Calculated properties

substitutional nitrogen (N_O) with additional fluorine near the a-HfO2/a-In2O3 heterointerface, at a depth of 0.6 Å in amorphous In2O3 from interface 1 by DFT-r2SCAN (remark: one site in one model; includes a wider rearrangement of the stack; an unsure charge correction; the defect moves or rebonds away from this site; its depth differs with its charge; not checked against measurements) → Eb(F) referenced to F interstitial 5.8 Å inside a-In2O3, bound > 0, EF = EV of a-In2O3 0.84 eV, F binding energy relative to interstitial F 5.8 Å into a-In2O3, positive if bound, EF at midgap of a-In2O3 0.84 eV, energy to release F to an interstitial site 5.8 Å into amorphous In2O3, Fermi level at the CBM of amorphous In2O3 0.84 eV